DFT results

a-Ta-W-Si-O (cation ratio Ta:W:Si = 53:24:23); r²SCAN (remark: a learned potential made the glass); static dielectric constant ε_0: 12.835
a-Si23.9B15.3O41.4N19.5; r²SCAN (remark: a learned potential made the glass); static dielectric constant ε_0: 4.572